DFT results

With r²SCAN shifted to the HSE06 gap, we obtain for V2O5 (Pbam) a static index of refraction (electronic only) of 2.31, an electronic contribution to the dielectric constant of 5.32, a RI at 589 nm of 2.47, a Δn (long-wavelength limit) of 0.233, an optical anisotropy Δn (589 nm) of 0.343 and an E$_{onset}$ (direct absorption, α = 1/μm) of 3.13 eV. Experimentally, V2O5 (Pmmn) has a refractive index of 2.42 and an electronic permittivity of 4.

Calculations on Fe$_3$ScSi$_2$ (P6/mmm) with r2SCAN meta-GGA yield a ρλ along the worst axis of 66.6 ×10⁻¹⁶ Ω m².

Calculations on Th$_4$Sb$_2$AsP (P2/m) with r²SCAN+rVV10 yield a mean atomic volume of 28.9 Å³/atom.

With r²SCAN+rVV10, we obtain for PtSeS (P3m1) a m$_e$* (∥ ab) of 0.30 m_0 and an effective mass of electrons along the crystallographic c axis of 0.27 m_0.

With r²SCAN+U+rVV10, we obtain for VScCsI$_6$ (P312) an average electron effective mass of 10.00 m_0.

With r2SCAN meta-GGA, we obtain for DyHo2YN4 (P2/m) (remark: 4f levels left out) a theoretical electronic band gap of 0.44 eV.

With r2SCAN meta-GGA, we obtain for Al$_8$Fe$_4$Mg (I4/mmm) an imaginary part of the dielectric constant due to interband transitions at 0.5 eV of 53, an imaginary part of the dielectric constant due to interband transitions at 0.75 eV of 40, an imaginary part of the dielectric constant due to interband transitions at 1 eV of 35, an imaginary part of the dielectric constant due to interband transitions at 1.25 eV of 28, an imaginary part of the dielectric constant due to interband transitions at 1.5 eV of 22 and an imaginary part of the dielectric constant due to interband transitions at 2 eV of 14.

Calculations on Al$_4$Cu$_2$LaSi (P4/nmm) with r2SCAN meta-GGA yield a mean atomic volume of 17.5 Å³/atom.

Calculations on Bi$_3$Li$_2$KS$_6$ (C2/m) with r2SCAN meta-GGA yield a V$_{zz}$(K) of -1.49 ×10²¹ V/m², an asymmetry parameter η of the K EFG tensor of 0.40, an abs(C$_Q$) for K of 2.18 MHz, a highest pure quadrupole resonance frequency of potassium of 1.12 MHz, a V$_{zz}$(Li) of 0.074 ×10²¹ V/m² and an asymmetry parameter η of the Li EFG tensor of 0.96.

With r2SCAN meta-GGA, we obtain for PbPuAs$_2$O$_8$ (C2/m) an effective density of states for holes at T = 300 K of 4.2e+20 cm^-3, a VB1–VB2 splitting in the spin channel of the VBM of 0.00 eV and an energy distance to the opposite-spin VBM of 0.77 eV.

Calculations on Bi$_6$GeSe$_{10}$ (R$\bar{3}$m) with r²SCAN with spin–orbit coupling yield a magnitude of the valence-band spin splitting of 0.00 meV, a VB spin-splitting coefficient α of 0.00 eV Å, a spin splitting of the conduction band of 0.00 meV and a k-linear conduction-band spin-splitting coefficient of 0.00 eV Å.

Calculations on RuCoMnGe (F$\bar{4}$3m) with r2SCAN meta-GGA yield an unscreened plasma frequency of 3.68 eV, a root-mean-square Fermi velocity of 4.41 ×10⁵ m/s and a figure of merit ρ$_{0λ}$ of 16.2 ×10⁻¹⁶ Ω m².

With r2SCAN meta-GGA, we obtain for Co$_2$Rb$_5$O$_4$ (P$\bar{1}$) a Pugh's ductility index (B/G) of 2.95, a longitudinal sound velocity v$_L$ of 3.19 km s⁻¹, a transverse sound velocity of 1.54 km s⁻¹, an average acoustic velocity of 1.73 km s⁻¹, a T$_{Debye}$ of 181 K and an amorphous limit of the lattice thermal conductivity of 0.43 W/m-K.

With r2SCAN meta-GGA, we obtain for Ca$_5$Ge$_2$Si (I4/mcm) a Re(ε) at 633 nm of 15 and an Im(ε) at 633 nm of 10.

Calculations on CaY2MoO6 (P1) with r²SCAN+U yield a mean net atomic charge of Ca from Bader analysis of 1.57 e, a mean net atomic charge of Y from Bader analysis of 2.22 e, a mean net atomic charge of Mo from Bader analysis of 2.31 e and a mean net atomic charge of O from Bader analysis of -1.39 e.

With r2SCAN meta-GGA, we obtain for HfTi2Pd4As4 (Pm) a theoretical electronic band gap E$_g$ with SOC included of 0.00 eV.

Calculations on IrTa$_2$Si$_2$ (C2/m) with r2SCAN meta-GGA yield a distance between nearest silicon atoms of 2.33 Å, a NN Ir–Si separation of 2.34 Å and a NN Ta–Si separation of 2.62 Å.

Calculations on Au$_9$Pd$_3$La (C2/m) with r2SCAN meta-GGA yield a ρλ along the worst axis of 25.4 ×10⁻¹⁶ Ω m².

With r²SCAN+rVV10, we obtain for Bi$_8$Pt$_3$Sr$_4$ (P$\bar{4}$m2) a ρλ along the worst axis of 133 ×10⁻¹⁶ Ω m².

Calculations on UHg$_2$Cs$_2$Br$_6$ (C2/m) with r²SCAN+rVV10 shifted to the HSE06 gap yield a theoretical absorption onset relative to the band gap of 0.71 eV, an E$_{onset}$ (direct absorption, α = 10/μm) of 3.44 eV, an absorption coefficient at 589 nm from direct transitions of 0.00 per μm and an ideal solar cell efficiency for a 0.5 μm thick absorber with direct absorption only of 3.9 %.

Calculations on WPdSrO$_6$ (P312) with r2SCAN meta-GGA yield a theoretical electronic band gap of 1.93 eV.

With r²SCAN+U, we obtain for V$_3$NbMn$_2$O$_{12}$ (Pm) a m*$_{DOS}$ (electrons) of 5.2 m_0, an effective density of states at the conduction band edge at 300 K of 3e+20 cm^-3, a splitting between the lowest CB and the next like-spin CB of 0.02 eV, an energy distance to the bottom of the conduction band of opposite spin of 0.22 eV, a hole effective mass of 1.5 m_0 and a density-of-states mass m$_d$* for holes of 1.3 m_0.

Calculations on AlGa$_2$La$_3$O$_9$ (P$\bar{3}$m1) with r2SCAN meta-GGA yield an energy separation between the two highest valence bands of 0.00 eV.

With r²SCAN+rVV10, we obtain for ReBrCl$_6$ (C2/c) a Re spin moment magnitude (with SOC) of 1.02 μ_B.

With r2SCAN meta-GGA, we obtain for Zn$_7$Ir$_2$Ba$_3$ (I4/mmm) an unscreened plasma frequency of 2.01 eV, a root-mean-square Fermi velocity of 3.51 ×10⁵ m/s, a figure of merit ρ$_{0λ}$ of 47.5 ×10⁻¹⁶ Ω m², a smallest principal plasma frequency of 1.74 eV, a plasma frequency along the direction where it is highest of 2.13 eV and a ρλ along the most favorable axis of 42.6 ×10⁻¹⁶ Ω m².

Calculations on Tm$_2$NdRb$_3$Se$_6$ (C2/m) with r²SCAN+rVV10 yield a b-axis electron effective mass of 0.47 m_0, a m$_e$*[100] of 0.47 m_0 and an effective mass of electrons along the ab-plane normal of 0.69 m_0.

Calculations on C$_{14}$H$_{14}$N$_2$NiO$_5$S$_2$ (P$\bar{1}$) with r²SCAN+rVV10 yield a Weiss temperature of -0.43 K.

Calculations on Ga$_8$Pd$_3$Y$_3$ (Immm) with r2SCAN meta-GGA yield a ρλ along the worst axis of 28.4 ×10⁻¹⁶ Ω m².

With r²SCAN+U, we obtain for WVO$_4$ (P$\bar{1}$) a m$_h$* (20° from a) of 4.8 m_0, a valence-band hole effective mass at an angle of 22° to c of 6.5 m_0 and an effective mass of holes at 19° to the ac-plane normal of 14 m_0.

Calculations on Ti3NbMn2 (P4/mmm) with r2SCAN meta-GGA yield a lightness in the CIE L*a*b* color space of 78, a redness (a*) of 1, a CIELAB b* of -1 and a C* value in CIELAB color space of 2.

Calculations on NbP$_2$NCl$_{12}$ (C2/c) with r²SCAN+rVV10 yield a V$_{zz}$(Nb) of 1.40 ×10²¹ V/m², an asymmetry parameter η of the Nb EFG tensor of 0.85, an abs(C$_Q$) for Nb of 10.9 MHz, a highest pure quadrupole resonance frequency of niobium of 1.70 MHz, a V$_{zz}$(P) of -4.69 ×10²¹ V/m² and an asymmetry parameter η of the P EFG tensor of 0.11.

With r2SCAN meta-GGA, we obtain for CaSr$_8$Ba$_6$ (R$\bar{3}$) a net magnetic moment μ of 0.00 Bohr magnetons per atom.